Task: estimate the PBE result for the (010) surface of Ta2O5 in Cmmm (13.1 Å film).
Answer: valence band maximum below the vacuum level 5.61 eV